DFT results

GFN1-xTB (tight binding) predicts that InGa2P3 (P3m1) (-3% axial strain along [0001] at fixed cross-section) has an energy relative to the unstrained cell of 9.431 meV/atom and a uniaxial stress, positive in tension of -4.405 GPa. PET-OMat-S (machine-learned potential) predicts that In5N2P3 (Cm) ((11-20)-plane biaxial strain: -1%) has an energy relative to the unstrained cell of 1.837 meV/atom and a mean in-plane stress, positive in tension of -1.389 GPa. PET-OMat-S+D3(BJ) (machine-learned potential) gives ordered InSe0.25S0.75 (Pm) (shear strain of +2.4% between the [001] and [010] directions) an energy relative to the unstrained cell of 0.683 meV/atom and a shear stress of 0.399 GPa. PBEsol gives ordered In0.25Al0.75N (Cm) (-1% [001] uniaxial strain) an energy relative to the unstrained cell of 0.948 meV/atom and a uniaxial stress, positive in tension of -2.506 GPa. PET-MAD-S 1.6 (machine-learned potential) predicts that niobium monophosphide (I4_1md) ((100)-plane biaxial strain: +1%) has an energy relative to the unstrained cell of 2.819 meV/atom and a mean in-plane stress, positive in tension of 2.782 GPa. PET-OMat-S (machine-learned potential) gives Hf3W3Ga2 (R32) ((0001)-plane biaxial strain: +0.5%) an energy relative to the unstrained cell of 0.340 meV/atom and a mean in-plane stress, positive in tension of 0.645 GPa. r²SCAN predicts that In4Al4P4Sb3As (R3m) ((0001)-plane biaxial strain: -1%) has an energy relative to the unstrained cell of 2.344 meV/atom and a mean in-plane stress, positive in tension of -1.434 GPa. PBEsol gives RbLaAsCl (R3m) ((0001)-plane biaxial strain: +0.5%) an energy relative to the unstrained cell of 0.268 meV/atom and a mean in-plane stress, positive in tension of 0.301 GPa. r²SCAN gives Si3As4 (P31c) (-3.6% biaxial strain in the (0001) plane) (remark: doubtful) an energy relative to the unstrained cell of 23.76 meV/atom. SevenNet-l3i5 (machine-learned potential) gives a 2D sheet of ordered GeS0.5Se0.5 (strained -1% along both in-plane axes) an energy relative to the unstrained cell of 1.048 meV/atom and a mean in-plane stress, positive in tension of -0.426 N/m. MACE-MPA-0 (machine-learned potential) predicts that HfZr2Ti2N5 (R3m) (ε_biax = +1.5% in the (0001) plane, all other strains zero) has an energy relative to the unstrained cell of 8.993 meV/atom and a mean in-plane stress, positive in tension of 8.387 GPa. PET-OMat-S (machine-learned potential) predicts that VMo3N4 (P-3m1) ((0001)-plane biaxial strain: -1%) has an energy relative to the unstrained cell of 4.280 meV/atom and a mean in-plane stress, positive in tension of -7.166 GPa. CHGNet 0.3.0+D3(BJ) (machine-learned potential) predicts that TiSn2S6 (P-3m1) (ε_biax = +1.6% in the (0001) plane, all other strains zero) has an energy relative to the unstrained cell of 4.832 meV/atom and a mean in-plane stress, positive in tension of 2.213 GPa. SevenNet-l3i5 (machine-learned potential) gives monoclinic dilithium sulfate (-3% axial strain along [010] at fixed cross-section) an energy relative to the unstrained cell of 2.469 meV/atom and a uniaxial stress, positive in tension of -2.158 GPa. MACE-MPA-0 (machine-learned potential) predicts that Cr7MoN8 (Cm) (ε_biax = +1.5% in the (001) plane, all other strains zero) has an energy relative to the unstrained cell of 6.076 meV/atom and a mean in-plane stress, positive in tension of 7.369 GPa. PBEsol predicts that TaV2MoCN3 (P3m1) ((0001)-plane biaxial strain: +1.2%) (remark: doubtful: it includes the strain energy of another functional's geometry) has an energy relative to the unstrained cell of 13.81 meV/atom. RPBE gives cubic perovskite CsHgF3 (Pm-3m) ((001)-plane biaxial strain: +1.2%) an energy relative to the unstrained cell of 0.906 meV/atom and a mean in-plane stress, positive in tension of 0.734 GPa. PBE predicts that Ba3TaTi2O9 (P4/mmm) (+1.5% [110] uniaxial strain) has an energy relative to the unstrained cell of 2.260 meV/atom and a uniaxial stress, positive in tension of 3.687 GPa. PBEsol predicts that Ga2AlAs2Sb (Imm2) (+2.25% axial strain along [100] at fixed cross-section) has an energy relative to the unstrained cell of 4.517 meV/atom and a uniaxial stress, positive in tension of 2.583 GPa. PBEsol predicts that CdMgGa4O8 (F-43m) ((001)-plane biaxial strain: +2%) has an energy relative to the unstrained cell of 4.327 meV/atom and a mean in-plane stress, positive in tension of 3.240 GPa. r²SCAN predicts that calcium-ferrite-type CaCo2O4 (-0.5% [100] uniaxial strain) has an energy relative to the unstrained cell of 0.267 meV/atom and a uniaxial stress, positive in tension of -1.553 GPa. r²SCAN gives Sr3HfTi2O9 (P4/mmm) (-2.4% [001] uniaxial strain) an energy relative to the unstrained cell of 8.182 meV/atom and a uniaxial stress, positive in tension of -8.753 GPa. PBE+D3(BJ) gives ordered W0.25Mo0.75S2 (P-6m2) (+1.5% axial strain along [11-20] at fixed cross-section) an energy relative to the unstrained cell of 2.528 meV/atom and a uniaxial stress, positive in tension of 3.346 GPa. SevenNet-l3i5 (machine-learned potential) predicts that zincblende zinc monosulfide (F-43m) (-2.4% [110] uniaxial strain) has an energy relative to the unstrained cell of 3.072 meV/atom and a uniaxial stress, positive in tension of -2.027 GPa. LAK gives cubic perovskite potassium metaniobate (ε_biax = +2.25% in the (001) plane, all other strains zero) an energy relative to the unstrained cell of 17.23 meV/atom and a mean in-plane stress, positive in tension of 9.379 GPa. PET-MAD-S 1.6+D3(BJ) (machine-learned potential) predicts that YInN2 (P4/nmm) (+1.6% axial strain along [110] at fixed cross-section) has an energy relative to the unstrained cell of 2.884 meV/atom and a uniaxial stress, positive in tension of 4.091 GPa. SevenNet-l3i5 (machine-learned potential) gives Ba2ZrSnO6 (Fm-3m) (shear strain of +2.4% between the [001] and [110] directions) an energy relative to the unstrained cell of 2.280 meV/atom and a shear stress of 2.031 GPa. MACE-MPA-0 (machine-learned potential) predicts that TaNbCo4 (P-3m1) (-1% biaxial strain in the (0001) plane) has an energy relative to the unstrained cell of 2.637 meV/atom and a mean in-plane stress, positive in tension of -3.363 GPa. PET-MAD-S 1.6 (machine-learned potential) gives TiO2-II (Pbcn) (+1% biaxial strain in the (100) plane) an energy relative to the unstrained cell of 1.692 meV/atom and a mean in-plane stress, positive in tension of 2.699 GPa. r2SCAN+rVV10 predicts that rocksalt sodium bromide (Fm-3m) ((001)-plane biaxial strain: +1.2%) has an energy relative to the unstrained cell of -0.028 meV/atom and a mean in-plane stress, positive in tension of 0.723 GPa. r²SCAN predicts that Zn3InAlO6 (R3m) ((0001)-plane biaxial strain: -1%) has an energy relative to the unstrained cell of 2.286 meV/atom and a mean in-plane stress, positive in tension of -3.001 GPa. GFN1-xTB (tight binding) gives Ti2CN (P4/mmm) ((100)-plane biaxial strain: +1%) an energy relative to the unstrained cell of 3.003 meV/atom and a mean in-plane stress, positive in tension of 4.365 GPa.